Within CCSD(T)//ωB97X-D3(BJ), the dissociation of an isolated Mn(allyl) molecule into atomic manganese and an allyl radical (remark: not checked against measurements) is found to have a dissociation energy at 0 K of 1.11 eV. Within PBEsol on r2SCAN geometries, the (112) antiphase boundary in cubic SiC (silicon carbide) (space group F-43m) (after sliding sideways from the ideal structure, mean of two inequivalent boundaries) (remark: not checked against measurements; the two boundaries charge each other, so it depends on their spacing) is found to have a fault energy per unit area of 2460 mJ/m². Within r2SCAN, carbon on the aluminum site (CAl) in α-alumina (charge +3, C1 but nearly C3 symmetry, local vibrational mode: the highest of 3) is found to have a fraction of the mode's kinetic energy localized on the defect's C atom of 0.75, a mode kinetic energy fraction on O at 1.30 Å from the defect C atom (higher value of 2 such neighbors) of 0.12, a fractional contribution to the mode's kinetic energy from the smaller contributor of 2 oxygen atoms 1.30 Å from the defect's carbon of 0.10 and a vibration angle of the defect's C atom with respect to the c-axis of 90 °. the gas-phase abstraction Pt(MeCp)(CH3)3 + H → Pt(cyclo[C(CH2)CHCHCHCH])(CH3)3 + H2 was studied in ωB97M-V//ωB97X-D3(BJ), where its Eckart transmission coefficient for the highest-energy transition state at 100 °C equals 5, its Eckart transmission coefficient for the highest-energy transition state at 200 °C equals 2.6, its Eckart transmission coefficient for the highest-energy transition state at 300 °C equals 1.9 and its Eckart transmission coefficient for the highest-energy transition state at 400 °C equals 1.6.